monoclinic HfO₂ (P2₁/c, no. 14), (V_{O}–Nb_{Hf}) defect complex, charge -2, spin 1/2, on the O site with 4 Hf at a mean 2.20 Å, about C1 symmetry, nucleus: Hf with 6 O at 2.01 to 2.31 Å, 3.1 Å from the atom with the most spin by HSE06 (remark: hardly checked against measurements for such a metal; the isotropic part lacks core polarization) => smallest-magnitude principal value of the ¹⁷⁷Hf hyperfine tensor -17.6 MHz, ¹⁷⁷Hf HFC principal value Aii (second largest in magnitude) -19.4 MHz, largest-magnitude principal value of the ¹⁷⁷Hf hyperfine tensor -19.9 MHz
HfSiO₄ (I4₁/amd, no. 141), Fe_{Hf} center, charge +1, spin 7/2, about C1 symmetry, nucleus: Hf with 8 O at 2.06 to 2.30 Å, 3.84 Å from the atom with the most spin by HSE06 (remark: hardly checked against measurements for such a metal; the isotropic part lacks core polarization) => smallest-magnitude principal value of the ¹⁷⁷Hf hyperfine tensor -2.27 MHz, ¹⁷⁷Hf HFC principal value Aii (second largest in magnitude) -2.49 MHz, largest-magnitude principal value of the ¹⁷⁷Hf hyperfine tensor -2.75 MHz